Simulation summary

Formula	Space group	Case	experimental value	Functional	Result
AsTeCl	P63mc	-	-	r2SCAN+D4	ρ_calc 4.87 g/cm3; energy above the convex hull of competing phases 3 meV atom⁻¹
trigonal Co2Ba3H12	P-3m1, trigonal	-	-	GGA-PBE	ρ_calc 4.19 g/cm3; energy above the convex hull of competing phases -118 meV atom⁻¹; cohesive energy per atom 2.94 eV per atom
tetragonal ZnBi2O6	P42/mnm, tetragonal	-	-	r2SCAN+rVV10	ρ_calc 8.44 g/cm3; energy above the convex hull of competing phases 42 meV atom⁻¹; cohesive energy per atom 3.77 eV per atom; density of states at the Fermi energy 0.04 per eV per atom
orthorhombic Ra3AsI3	Pmmm, orthorhombic	-	-	r²SCAN	ρ_calc 5.26 g/cm3; energy above the convex hull of competing phases 42 meV atom⁻¹; cohesive energy per atom 3.35 eV per atom
orthorhombic Mn2CuTlTe3	Amm2, orthorhombic	-	-	r2SCAN+rVV10	ρ_calc 6.68 g/cm3; energy above the convex hull of competing phases 97 meV atom⁻¹; cohesive energy per atom 3.30 eV per atom
sulvanite-type NbCu3Te4	-	-	-	r²SCAN	ρ_calc 6.22 g/cm3; energy above the convex hull of competing phases -108 meV atom⁻¹; cohesive energy per atom 3.76 eV per atom
tetragonal SnPd2Th2	P4/mbm, tetragonal	-	-	GGA-PBEsol	ρ_calc 11.39 g/cm3; density of states at the Fermi energy 0.50 per eV per atom
hexagonal Zn2CuBa2Sb3	P63/mmc, hexagonal	-	-	HSE	ρ_calc 5.89 g/cm3; energy above the convex hull of competing phases 21 meV atom⁻¹
MgMoTeO6	P21212	-	-	r2SCAN+rVV10	ρ_calc 4.91 g/cm3; cohesive energy per atom 5.10 eV per atom
rhombohedral V2MnNaSe4	R-3m, rhombohedral	-	-	r²SCAN	ρ_calc 5.12 g/cm3; energy above the convex hull of competing phases 21 meV atom⁻¹; cohesive energy per atom 4.03 eV per atom; density of states at the Fermi energy 0.69 per eV per atom
orthorhombic CaSrI3	Cmc21, orthorhombic	-	-	r2SCAN+rVV10	ρ_calc 4.53 g/cm3; energy above the convex hull of competing phases 66 meV atom⁻¹; cohesive energy per atom 3.36 eV per atom
diamond cubic Si	Fd-3m, cubic	-	density = 2.3 g/cm³ (298 K, rounded value), cohesive energy = 4.63 eV per atom (experimental)	r²SCAN	ρ_calc 2.31 g/cm3; energy above the convex hull of competing phases 0 meV atom⁻¹; cohesive energy per atom 4.67 eV per atom
Ti4MoAl3	R-3m	-	-	GGA-PBE	ρ_calc 4.75 g/cm3; energy above the convex hull of competing phases 40 meV atom⁻¹; cohesive energy per atom 5.06 eV per atom; density of states at the Fermi energy 0.92 per eV per atom
hexagonal Cr2Tl3Cs3Se6	P-62m, hexagonal	-	-	GGA-PBE	ρ_calc 4.85 g/cm3; energy above the convex hull of competing phases 15 meV atom⁻¹; cohesive energy per atom 2.99 eV per atom
orthorhombic V2BC	Cmcm, orthorhombic	-	-	r²SCAN	ρ_calc 5.69 g/cm3; energy above the convex hull of competing phases 44 meV atom⁻¹; cohesive energy per atom 6.51 eV per atom; density of states at the Fermi energy 0.49 per eV per atom
orthorhombic Mg3SbAs	I212121, orthorhombic	-	-	r2SCAN+rVV10	ρ_calc 3.39 g/cm3; energy above the convex hull of competing phases 40 meV atom⁻¹; cohesive energy per atom 2.86 eV per atom
tetragonal MnBaN2	I-42d, tetragonal	-	-	r²SCAN	ρ_calc 5.86 g/cm3; energy above the convex hull of competing phases 146 meV atom⁻¹; cohesive energy per atom 4.38 eV per atom; density of states at the Fermi energy 0.19 per eV per atom
trigonal Ga3Pt4Pd2Sc3	P-3m1, trigonal	spin-unpolarized	-	GGA-PBE	ρ_calc 11.27 g/cm3; cohesive energy per atom 5.09 eV per atom; density of states at the Fermi energy 0.48 per eV per atom
BaNiN	Cmcm	-	-	r2SCAN+rVV10	ρ_calc 5.70 g/cm3; cohesive energy per atom 4.56 eV per atom; density of states at the Fermi energy 0.29 per eV per atom
orthorhombic ZnHoCsTe3	Cmcm, orthorhombic	-	density = 5.847 g/cm³ (orthorhombic, 153 K, calculated from X-ray cell)	GGA-PBE	ρ_calc 5.52 g/cm3; energy above the convex hull of competing phases -26 meV atom⁻¹
La3Ir7B2	R-3m	-	-	r²SCAN	ρ_calc 14.86 g/cm3; energy above the convex hull of competing phases 28 meV atom⁻¹; cohesive energy per atom 6.92 eV per atom; density of states at the Fermi energy 0.78 per eV per atom
tetragonal InKSe2	I-42d, tetragonal	-	-	GGA-PBE	ρ_calc 3.76 g/cm3; energy above the convex hull of competing phases 28 meV atom⁻¹; cohesive energy per atom 3.00 eV per atom
tetragonal Co2TbGe2	I4/mmm, tetragonal	-	-	GGA-PBE	ρ_calc 8.80 g/cm3; energy above the convex hull of competing phases -88 meV atom⁻¹; density of states at the Fermi energy 0.62 per eV per atom
orthorhombic V2MnCdO6	Pmma, orthorhombic	-	-	PBE+U	ρ_calc 3.78 g/cm3